Simulation summary

m-hafnium oxide, pair made of a La dopant on a Hf site and a Sr dopant on a Hf site / HSE06 (remark: the host may rearrange around La_Hf–Sr_Hf(0); the host may rearrange around Sr_Hf(0)) / binding energy of the complex for neutral defects (positive = bound) 0.72 eV